Within LAK on r2SCAN geometries, an O atom (bonded to 1 In and 3 Ga; 3.70 Å from the defect) at an O vacancy (charge +2; the missing O was bonded to 3 In and 1 Zn; nearest metals In at 2.2 Å, In at 2.3 Å, In at 2.6 Å, Zn at 2.7 Å and Ga at 3.1 Å) in InGaZnO4 quenched into the amorphous state at 3 K ps⁻¹ (remark: such values missed their lab check; a learned potential made the glass) is found to have a ¹⁷O quadrupole coupling C_Q (eQV_zz/h) of -2.59 MHz.